formula  case  method  remark  E$_{bind}$ to an adjacent Nb vacancy (> 0 for attraction) [eV]  E$_a$(vacancy hop) − E$_a$(Nb self-hop), from barrier difference minus vacancy binding [eV]
Nb-site Pt in amorphous NbN  averaged over sites  r2SCAN  not checked against measurements; a learned potential made the glass; some hops don't start from their lowest state; some hops differ from the host atom's; sites were chosen for an easy hop of the host's atom  -0.26  -0.98